Calculated properties

* amorphous indium-gallium oxide (2:1 In:Ga), O atom (bonded to 4 In; 3.87 Å from the defect) at interstitial H (charge +1; as a hydroxyl; nearest metals In at 2.6 Å, In at 2.6 Å, In at 2.8 Å, Ga at 2.8 Å and Ga at 3.0 Å): LAK on r2SCAN geometries (remark: such values missed their lab check; a learned potential made the glass) ¹⁷O NMR quadrupolar coupling parameter C_Q 1.56 MHz
* unsupported (101) nanosheet comprising 4 cationic layers of orthorhombic Pca21-Hf0.5Zr0.5O2, 1 O²⁻ per 74 Å² in excess on the positive surface with an equal deficit on the negative surface, 1×2 cell, Hf and Zr occupying alternate planes, polar along c: PBEsol on r2SCAN+rVV10 geometries (remark: not checked against measurements; it may have no barrier to the lower form; only metastable) vacuum level on the side the polarization points toward minus that on the opposite side 0.04 eV
* initially bare 4H-SiC(11-20), after adsorbing 1.9 F per nm², removal of one surface atom as SiF(g), 1.07 nm² cell: RPBE//r2SCAN+rVV10 (remark: not checked against measurements; an upper bound) energy required for removal at the least strongly held site found, any ligands being taken from the surface 4.68 eV
* amorphous indium gallium zinc oxide with an atomic ratio of In:Ga:Zn = 1:1:4, O atom (neighbours Zn at 1.91 Å (which has 4 O), Zn at 2.00 Å (4 O), Zn at 2.11 Å (4 O), In at 2.16 Å (6 O)), sample 5, generated by quenching, no defect introduced, smeared by 1 eV, energy axis anchored to the peak position measured for ZnO: r2SCAN with half a core hole (remark: not checked against measurements; a learned potential made the glass) O K-edge XANES peak height (absolute cross section, peak 1 of 2) 1.26 Mb, σ_peak (O K-edge, 2nd of 2 peaks) 0.55 Mb
* monoclinic ZrO2(001) hydroxylated to 7.5 bridged OH groups/nm², surface O atom (bonded to H and 2 Zr, and to Hf of the adsorbate; level with the adsorbate-free surface's top heavy atom) beside the adsorbed product of the step O-H* + Hf(NMe2)4 → O-Hf(NMe2)3* + HNMe2, θ = 0.93 nm⁻²: r2SCAN on r2SCAN+rVV10 geometries (remark: the product may have lower forms) Bader charge on O in the ground state -1.34 e, atoms-in-molecules (AIM) charge on O with the core vacancy present and its charge counted -0.85 e
* reaction NiCp2(g) + 5/16 (CH3)3CNH2(g) → Ni(s) + 35/16 CpH(g) + 5/16 HCN(g): r2SCAN+rVV10//rev-vdW-DF2 (remark: this method missed its lab check, putting depositions too far uphill) ΔE_rxn (electronic) 0.93 eV, reaction Gibbs energy at 200 °C with all gaseous species at partial pressures of 1 bar -0.04 eV, reaction Gibbs energy at 300 °C with all gaseous species at partial pressures of 1 bar -0.22 eV, reaction Gibbs energy at 400 °C with all gaseous species at partial pressures of 1 bar -0.40 eV
* N vacancy with added F near the Al2SiO5/GaN(0001) interface, 1.5 Å inside GaN from interface 1, Al2SiO5/GaN on the (0001) Ga face: HSE06 (remark: one site in one model) total spin magnetisation in charge state +1 1 μB, closest-neighbor bond length of the F atom, to Ga, charge state +1 1.956 angstrom, IAO partial charge on F (charge state +1) -0.44 e, largest atomic Hirshfeld spin population, on Ga, charge state +1 0.26 μB
* diamond(111), with one H on each top C atom, after adsorbing 2.3 H per nm², 0.88 nm² slab cell: HSE06//r2SCAN+rVV10 (remark: a rebuilt layer, which a real surface needn't reach; r2SCAN+rVV10 missed its lab check on level shifts) modification-induced vacuum level shift, measured against the potential deep inside the slab -0.10 eV
* orthorhombic ZrSi2 (zirconium disilicide) (space group #63), Ru(i) migration, cell edges c, a, b in order of increasing length: PBEsol on r2SCAN geometries (remark: not checked against measurements) activation energy for migration in the [100] direction 3.49 eV, upper-bound migration barrier for diffusion in the (010) plane 3.59 eV, upper bound on the 3D migration barrier 5.88 eV, formation energy of the highest transition state for Ru migration, referenced to bulk Ru 2.82 eV
* Zr(OH)3–OZr(OH)3 + H3O⁺(aq) (Zr–O acid hydrolysis, ZrO2 cluster model), hydrolytic pathway, 1 M etchant, 2 added explicit waters: ωB97M-V/SMD//B3LYP-D4 (remark: this method missed its lab check; includes the metal's uptake of water; the metal may hold too few waters; forms with a further bridge, which can be much lower, were left out) ΔE_elec of the reactant complex vs. separated reactants -159.1 kJ mol⁻¹, ZPE-uncorrected electronic energy of the Zr–O scission saddle point relative to the separated-reactant limit -112.1 kJ mol⁻¹, E_elec(PC) rel. to isolated reactants -117.8 kJ mol⁻¹
* wurtzite aluminum nitride, boron–sulfur defect pair (B(Al)–S(N)), defect charge of +1: r²SCAN mean Bader charge on 3 N atoms at 2.1 Å from the defect centre -2.33 e, mean Bader charge on 3 Al atoms at 2.8 Å from the defect centre 2.38 e, q_Bader(Al) for one atom 2.9 Å from the defect center 2.40 e, q_Bader(N) for one atom 3.0 Å from the defect center -2.38 e, mean Bader charge on 3 Al atoms at 3.1 Å from the defect centre 2.40 e, mean Bader charge on 2 Al atoms at 3.5 Å from the defect centre 2.40 e
* rutile germanium dioxide (space group #136), arsenic–nitrogen defect pair (As(Ge)–N(O)), ground-state configuration in each charge state: r²SCAN (remark: not checked against measurements) (+1/0) charge transition level above the VBM 0.72 eV, pressure coefficient of ε(+1/0) − EV -2 meV/GPa, shift per unit pressure of the (+1/0) trap depth measured from the conduction band edge, EC − ET 54 meV/GPa
* amorphous In-Ga-Zn oxide (In:Ga:Zn = 4:1:1), O atom (bonded to 4 In; 3.70 Å from the defect) at an O vacancy (charge 0; the missing O was bonded to 4 In; nearest metals In at 1.9 Å, In at 2.2 Å, In at 2.3 Å, In at 2.7 Å and In at 3.9 Å): HSE06 on r2SCAN geometries (remark: such values missed their lab check; a learned potential made the glass; the sign means little, as η is near 1) ¹⁷O NMR quadrupolar coupling parameter C_Q 1.79 MHz
* TiC (space group Fm-3m), N migration by the interstitial mechanism, at rest N takes a site of C and pushes that atom out, under 1 bar of N2, as if the solution stayed dilute and no compound formed: r2SCAN + harmonic transition-state theory (remark: not checked against measurements; the lowest interstitial has a host atom off its site, which may take a high barrier to reach; in the undisturbed crystal it would dissolve less, bind to vacancies much more strongly and perhaps move faster) log₁₀ of the permeability Φ (atoms m⁻¹ s⁻¹) at 100 °C -38.3, log₁₀ of the permeability Φ (atoms m⁻¹ s⁻¹) at 400 °C -13.2, log₁₀ of the permeability Φ (atoms m⁻¹ s⁻¹) at 800 °C -1.5
* hydrogen-passivated Ge(100)-2×1 surface with one hydrogen atom on each dimer atom, etch step (*Ge)2(*GeH)Ge• + Cl2(g) → (*Ge)2(*GeH)GeCl + Cl(g) (the dangling bond taking Cl from Cl2), A_cell = 1.28 nm²: HSE06-D3(BJ)//r2SCAN+rVV10 (remark: its k-points omit Γ, so the gap may be too wide) theoretical electronic gap of the starting thin slab model, counting surface states 1.09 eV, highest occupied orbital energy of the initial slab on the absolute vacuum scale -5.11 eV, pre-reaction lowest unoccupied energy level of the slab with respect to vacuum -4.02 eV
* clean GaN(10-10) with adsorbed H2, non-dissociative adsorption, θ = 1.01 nm⁻²: r2SCAN+rVV10 (remark: at best metastable, as a reacted form is lower in r2SCAN+rVV10) d_min(H_ads···Ga_surf), nonbonded 2.34 angstrom, largest H-H bond length change, adsorbed minus free molecule 0.018 angstrom
* monoclinic hafnium oxide (space group #14), strontium–hydrogen defect pair (Sr(Hf)–H(i)), charge 0, spin 1/2, about C1 symmetry, nucleus: Sr with 7 O at 2.30 to 2.49 Å and 1 H at 2.75 Å, part of the defect, 2.36 Å from the atom with the most spin: HSE06 (remark: this charge is never the stable one; the sign means little, as η is near 1) nuclear quadrupole coupling constant of ⁸⁷Sr -78.6 MHz, nuclear quadrupole coupling asymmetry η 0.94
* diffusion of the pair of substitutional S and a vacancy on Si sites along the coincidence interface of tetragonal MoSi2(110) with Ti(0001), 4:9 coincidence cell, rotation angle 0.1°, Ti strained by 2.8% and 2.5%: RPBE (remark: the same calculation in r2SCAN missed its lab check; an idealized interface) energy barrier to migration along [-111] 3.17 eV, Em in the plane, perpendicular to [-111] 3.17 eV, migration barrier along the easiest direction, referenced to bulk 2.12 eV, migration barrier in the easiest direction minus the bulk's, plus the segregation energy -0.04 eV
* product complex of the gas-phase abstraction Pt(CH3)2(cod) + F → Pt(cyclo[CH2CH2CHCHCH2CHCHCH])(CH3)2 + HF, doublet; cod: 1,5-cyclooctadiene: ωB97X-D3(BJ) ΔS with respect to the free reactants at 298 K and 1 bar -91.8 J/(mol K), q_Hirshfeld (first reactant fragment) 0.24 e, sum of atomic spin populations over the first reactant 1.00
* clean GaAs(001)-c(4×4)α surface, reaction H2O(g) → OH* + H* (dissociative adsorption; OH goes to the Ga atom and H to the As atom) at the two atoms of one dimer (bare Ga and bare As), dimer in the middle position of its block, in-plane cell area 1.28 nm²: RPBE//r2SCAN+rVV10 (remark: r2SCAN+rVV10 missed its lab check on barriers) activation energy from the adsorbed state 1.38 eV, apparent activation energy (TS relative to the separated reactants) 1.12 eV, reverse activation energy 0.97 eV
* (101)-oriented alpha-cristobalite SiO2 with 4.9 Q3 Si-OH surface sites per nm², band of the bend of OH bonded to Hf and Si (one mode per cell) at the reacting site before the step O-HfCl3* + H → O-HfCl2* + HCl (earlier: HfCl4 binds at O-H and loses Cl as HCl), 1.6 nm² per periodic cell: GGA-PBEsol (remark: such values missed their lab check in r2SCAN+rVV10) harmonic frequency 1152 cm-1
* SiH3(NMe2) adsorbed on fluorinated bixbyite In2O3(111), with 10.1 F per nm², non-dissociative adsorption, θ = 0.56 nm⁻²: ωB97M-V//r2SCAN+rVV10 (remark: not checked against measurements; one of several forms of this termination) adsorption energy E_ads (negative = exothermic) -1.30 eV
* gas-phase dissociative electron attachment e⁻ + SbH(iPr)2 → Sb(iPr)2⁻ + H: ωB97M-V//ωB97X-D3(BJ) (remark: not checked against measurements) thermochemical threshold Eth(0 K) 1.75 eV
* β-silicon nitride, palladium replacing silicon, charge -3, spin 1/2, about C1 symmetry, nucleus: N with 3 Si at 1.72 to 1.77 Å, 3.14 Å from the atom with the most spin: HSE06 isotropic hyperfine parameter A_iso of ¹⁴N 4.79 MHz, ¹⁴N dipolar HFCC A_dip (A∥ = A_iso + 2A_dip) 1.02 MHz, e²Qq/h (¹⁴N) -2.24 MHz, nuclear quadrupole coupling asymmetry η 0.22, spin-up minus spin-down electron count in the atom's Voronoi cell 0.023 electrons, PAW-sphere s spin population of the atom 0.002 electrons